tetragonal Nb1 P1 [I41md, tetragonal], isolated 0.67 nm thick (100) slab, 4 layers of atoms, upper face decorated with ordered hydrogen adatoms (2.6 nm⁻²), J ∥ [010], T = 300 K by PBEsol + non-self-consistent spin-orbit coupling on rescaled r2SCAN geometries (remark: not checked against measurements) => width-normalised ballistic conductance for a chemical potential shift of -0.2 eV 3.56 G₀/nm, width-normalised ballistic conductance for a chemical potential shift of -0.1 eV 3.35 G₀/nm, width-normalised ballistic conductance for a chemical potential shift of +0.1 eV 3.69 G₀/nm, width-normalised ballistic conductance for a chemical potential shift of +0.2 eV 2.34 G₀/nm
cubic Al1 Sc1 [Pm-3m, cubic], isolated 0.84 nm thick (100) slab, 5-atomic-layer slab, Al termination on both surfaces, 300 K, current ∥ [011] by RPBE on rescaled r2SCAN geometries (remark: not checked against measurements) => width-normalised ballistic conductance for a chemical potential shift of -0.2 eV 5.98 G₀/nm, width-normalised ballistic conductance for a chemical potential shift of -0.1 eV 6.15 G₀/nm, width-normalised ballistic conductance for a chemical potential shift of +0.1 eV 4.99 G₀/nm, width-normalised ballistic conductance for a chemical potential shift of +0.2 eV 4.15 G₀/nm